Calculated properties

[r2SCAN+rVV10] perovskite BaTiO3 with 1 Y for Ti and 1 interstitial H in 8 formula units, lowest arrangement found, stress-free, space group P1 (remark: not checked against measurements): share of O in the valence band edge = 0.99, share of Ti in the conduction band edge = 0.89, share of O in the conduction band edge = 0.10
[r2SCAN+rVV10] Ruddlesden-Popper Sr5Ti4O13 with 1 Zr for Ti in 2 formula units, stress-free, space group C2 (remark: not checked against measurements): share of O in the valence band edge = 0.98, share of Ti in the conduction band edge = 0.95